Q: What does r²SCAN give for the (101)[010] symmetric tilt grain boundary in rutile TiO2 (remark: may depend on the cell's size; a lower structure may exist)?
A: The shortest O-O distance is 2.54 Å, the shortest oxygen-titanium distance is 1.86 Å and the shortest Ti-Ti distance is 2.94 Å.

Q: What does rev-vdW-DF2 give for anti-CdI2-type dititanium oxide in P3̄m1, No. 164?
A: The minimum O-O distance is 2.961 Å, the shortest oxygen-titanium distance is 2.132 Å and the minimum Ti-Ti distance is 2.813 Å.